Simulation summary

We ran DFT-HSE06 on MoNBr3 (P-1) and found that its calculated single-layer band gap is 2.02 eV.